DFT results

crystal; system; theory; remark; Hf 4f7/2 XPS shift due to initial-state effects, measured from the substrate's own peak [eV]
fluorinated (-111) facet of m-HfO2 (θ_F = 18.3 nm⁻²); "surface Hf atom (bonded to 4 F and 4 O; 2.2 Å below the adsorbate-free surface's top heavy atom) beside intact adsorbed W(CO)6, θ = 0.76 nm⁻²"; r²SCAN ΔSCF on r²SCAN+rVV10 geometries; "its lab check passed, but had no case like this; the surface is metastable, as it has a lower form; a bond of the surface opens; less sure for a transition metal in a compound"; 0.65